{"compound": "ferroelectric orthorhombic hafnium oxide", "system": "Y dopant on a Hf site, lowest formation energy configuration for each q", "method": "HSE", "remark": "not checked against measurements", "relaxation volume for q = -1, EF at the VBM [Å³]": 7.1, "defect relaxation volume in charge state -1 at EF = E_CBM [Å³]": 5.7, "linear strain dependence of the formation energy under in-plane biaxial tension on (001), defect charge -1, Fermi level pinned at the valence band edge [meV/%]": -129, "first derivative of the defect formation energy with respect to tensile strain, [100] uniaxial stress, q = -1, Fermi level pinned at the top of the valence band [meV/%]": -16}
{"compound": "4H-silicon carbide", "system": "O dopant on a C site complexed with a missing C atom, lowest formation energy configuration for each q", "method": "HSE", "remark": "not checked against measurements", "relaxation volume for q = +2, EF at the VBM [Å³]": -1.7, "defect relaxation volume in charge state +2 at EF = E_CBM [Å³]": -1.0, "linear strain dependence of the formation energy under in-plane biaxial tension on (001), defect charge +2, Fermi level pinned at the valence band edge [meV/%]": 244, "strain derivative of the defect formation energy for uniaxial stress along [100] (tensile strain positive), charge state +2, EF at the VBM, minimum over defect orientations [meV/%]": 52, "max ∂E_form/∂ε for [100] uniaxial stress, tension positive, maximum taken over orientations, charge state q = +2, εF = VBM [meV/%]": 119}
{"compound": "diamond cubic Si", "space_group": "Fd-3m", "system": "Ir on Si's site, in its lowest form at each charge", "method": "r²SCAN", "remark": "the spin is unsure", "relaxation volume for q = -1, EF at the VBM [Å³]": -3.8, "defect relaxation volume in charge state -1 at EF = E_CBM [Å³]": -1.0, "biaxial strain coefficient of the defect formation energy ((001) plane, tensile positive), lowest value over all orientations, charge state -1, Fermi energy at the valence-band edge [meV/%]": -48, "maximum dE_f/dε over defect orientations for biaxial tensile strain in the (001) plane, q = -1, EF at the VBM [meV/%]": 68, "strain derivative of the defect formation energy for uniaxial stress along [110] (tensile strain positive), charge state -1, EF at the VBM, minimum over defect orientations [meV/%]": -104, "max ∂E_form/∂ε for [110] uniaxial stress, tension positive, maximum taken over orientations, charge state q = -1, εF = VBM [meV/%]": 59}
{"compound": "InGaZnO4 (IGZO)", "space_group": "P2/m", "system": "Hf dopant on an In site complexed with a Li dopant on a Zn site, ordered-cation model, ground-state structure for each q", "method": "HSE", "remark": "the pair may not be bound; not checked against measurements", "relaxation volume for q = +2, EF at the VBM [Å³]": 3.8, "defect relaxation volume in charge state +2 at EF = E_CBM [Å³]": 11.1}
{"compound": "wurtzite GaN", "space_group": "P63mc", "system": "P on N's site next to interstitial N, in its lowest form at each charge", "method": "r²SCAN", "remark": "not checked against measurements", "defect relaxation volume for q = 0 [Å³]": 22.0, "slope of the defect formation energy versus biaxial strain in the (001) plane (tensile positive) for charge state 0 [meV/%]": -430, "strain sensitivity of the defect formation energy under [100] uniaxial tensile stress, signed minimum over orientations (q = 0) [meV/%]": -178, "strain derivative of the defect formation energy for uniaxial stress along [100] (tensile strain positive), charge state 0, maximum over defect orientations [meV/%]": -80}
{"compound": "corundum (alumina)", "system": "Si dopant on an Al site complexed with a missing Al atom, lowest formation energy configuration for each q", "method": "DD-r²SCAN", "remark": "not checked against measurements", "defect relaxation volume for q = 0 [Å³]": -0.2}